Computed values

Calculations on orthorhombic CoTe₂ (Pnma) with r2SCAN yield a root-mean-square Fermi velocity of 2.82 10⁵ m/s, a plasma frequency along a of 2.85 eV, a plasma frequency along b of 2.19 eV and a plasma frequency along c of 1.54 eV.
Calculations on cubic PtSi₂ (Pa-3) with r2SCAN yield a root-mean-square Fermi velocity of 5.96 10⁵ m/s, a plasma frequency along a of 5.21 eV, a plasma frequency along b of 5.21 eV and a plasma frequency along c of 5.21 eV.